formula; space group; case; method; remark; ΔE_f [eV per atom]; measured
Pb3Hf2O7; I4/mmm; -; PBE; doubtful: it includes the strain energy of another functional's geometry; -2.28; -
PtOS; No. 65; -; PBEsol; -; -0.29; -
Mg2CdZnO4; P3m1; -; LDA; -; -2.02; -
6H-SiC; No. 186; P63mc configuration 2 prior to optimization; PBEsol; -; -0.27; formation enthalpy = -65.2 kJ/mol (6H, 298 K)